compound, space group, system, method, remark, result
Bi2Sr2O5, P2_1/m, "Li atom occupying a Sr lattice site (LiSr), reduced coordinates (0.11, 0.25, 0.15), position 2e", DD-RSH-CAM, further charges may be stable, (-/0) charge transition level above the VBM 1.70 eV; (-/0) charge transition level below the CBM 2.37 eV
ZnGaInO4, P2/m, "N–H defect pair (N_O–H_i), chemically ordered alloy", HSE06, N_O–H_i(+5) may not be converged, (0/5+) charge transition level above the VBM 0.68 eV; (0/5+) charge transition level below the CBM 2.30 eV